LaFe2Ge in No. 194 by LDA -> density of states within about 0.2 eV of the Fermi level 0.816 states/eV per atom, spin polarisation near the Fermi level -10.47 %, largest spin moment on one atom 1.430 μB
rock salt hafnium nitride by vdW-DF -> density of states within about 0.2 eV of the Fermi level 0.321 states/eV per atom, mean Fermi velocity 10.50 10⁵ m/s
Mg3Y4Ga in P4/mmm, +3% biaxial strain in the (001) plane by v2-sregTM -> density of states within about 0.2 eV of the Fermi level 1.000 states/eV per atom
KScRu2O6 in No. 123, at 6 gigapascals by r²SCAN -> density of states within about 0.2 eV of the Fermi level 0.503 states/eV per atom